Computed values

Formula & Space group & System & measured & Functional & Remark & Computed E$_g$ [eV] \\
\hline
monoclinic C$_{10}$H$_4$F$_3$NO$_2$S & P2$_1$/c, #14 & under 8 GPa pressure & - & r2SCAN+D3(BJ) & - & 2.81 \\
orthorhombic AgRhGeS$_4$ & Imma, #74 & - & - & r2SCAN & - & 0.99 \\
orthorhombic AuCuZn$_2$ & Pmmn, #59 & under biaxial strain of -1.6% in the (001) plane & - & HSE06 & - & 0.00 \\
ZrNH & F-43m & - & - & OFR2 & - & 1.83 \\
C28H32ZnO9 & C2 & - & - & r2SCAN+D3(BJ) & - & 3.00 \\
monoclinic LuMoO$_4$ & C2/c, #15 & - & - & PBEsol+DMFT & - & 0.00 \\
rhombohedral InGa$_6$N$_4$As$_3$ & R3m, #160 & - & - & HSE12s & - & 0.00 \\
monoclinic TiSn$_3$S$_6$Se$_2$ & C2, #5 & under 1.5 GPa pressure & - & HSE06 & - & 0.87 \\
trigonal V$_2$Sn$_3$S$_6$Se$_4$ & P3m1, #156 & - & - & HSE06+D3(BJ) & - & 0.00 \\
tetragonal Cu$_2$ZnSnS$_4$ & I$\bar{4}$2m, #121 & +2.25% uniaxial deformation along [110], cell otherwise fixed & - & LDA & doubtful: the gap is so narrow that the bands may be crossed or inverted & 0.03 \\
A-Gd$_2$O$_3$ & - & - & Gd2O3 (Ia-3): band gap = 5.3 eV (approximate) & PBEsol & - & 3.00 \\
CoPd2Ni4 & R3m & - & - & SOGGA & - & 0.00 \\
TiGeO4 & I-4m2 & - & - & AM05 & - & 2.47 \\
orthorhombic Ti$_2$Ru$_7$ & Fmmm, #69 & ε_[001] = +0.5%, uniaxial & - & r2SCAN & - & 0.00 \\
SrZnSi2O6 & R-3 & on the lattice of SrZnC2O6 & - & DD-r2SCANH & - & 7.88 \\
orthorhombic LaInCaTe$_3$ & Cmcm, #63 & - & - & HSE06 & - & 1.66 \\
Cs2Na2HfSe4 & C222 & on the lattice of Cs2Na2HfTe4 & - & r2SCAN & - & 2.86 \\
hexagonal Ti$_3$VAl$_2$N$_2$ & P$\bar{6}$m2, #187 & - & - & PBEsol & - & 0.00 \\
monoclinic C$_{10}$H$_8$N$_2$S$_2$ & P2$_1$/c, #14 & under 6 GPa pressure & - & r2SCAN+rVV10 & - & 2.27 \\
orthorhombic Na$_2$AgAuTe$_2$ & Ama2, #40 & - & - & HSE06 & - & 0.42 \\
tetragonal Cd$_4$SnO$_5$ & I4, #79 & - & - & vdW-DF-cx & - & 0.98 \\
tetragonal TiNbCo$_2$Cu & P4$_2$/mnm, #136 & - & - & HSE06 & - & 0.00 \\
BaSrCa2Te8 & P422 & - & - & r2SCAN & - & 0.49 \\
C10H10FeN4O10 & P-1 & at 4.5 GPa & - & rVV10 & - & 0.27 \\